DFT results

Crystal & Space group & System & Theory & Remark & Computed energy gap between occupied and unoccupied states [eV] \\
\hline
B20 cobalt monosilicide & - & Pd atom occupying a Co lattice site (Pd_Co), sublattice concentration 1/16 & PBE+rVV10L & - & 0.000 \\
KNaLi6Pb2O8 & P1 & Ag substituting for Li (site 5 of 6), 1 in 12 & PBE0 & - & 2.936 \\
WMo₃S₆Se₂ & P3m1 & P atom occupying a S lattice site (P_S) (site 4 of 6), sublattice concentration 1/18 & PBE+D3(BJ) & - & 0.000 \\
ordered Mg₀.₈₇₅Zn₀.₁₂₅O & P2/m & Li atom occupying a Mg lattice site (Li_Mg) (site 3 of 5), dopant: Li, 7.14% & PBEsol0 & doubtful: the step to a band edge, which was taken from another method's bands, may not hold here & 0.000 \\
Bi₃Sb₃SeTe₈ & P1 & neutral Sb on the Bi site (Sb_Bi) (site 2 of 3), 30 atoms/cell & PBE+D3(BJ) & - & 0.095 \\
TiSnSe4 & P3m1 & neutral Ti interstitial, 24-atom cell & rVV10 & doubtful: the moment doesn't fit the electron count, so bands are partly filled on this k-mesh & 0.000 \\
ordered Ta₀.₅Nb₀.₅P & Imm2 & Zr atom occupying a Ta lattice site (Zr_Ta), sublattice concentration 1/9 & GGA-PBE & doubtful & 0.000 \\
InGaPSb & R3m & neutral Sb vacancy defect (v_Sb) (next to 1 Ga and 3 In), 32 atoms/cell & DFT-LDA & - & 0.000 \\